| Compound | Space group | System | Functional | Work function Φ [eV] |
|---|---|---|---|---|
| TiW2Os3N2 | P-3m1 | (10-10) surface | DFT-r2SCAN | 4.92 |
| SrLaGa | Cmcm | (010) surface | r2SCAN+rVV10 | 2.56 |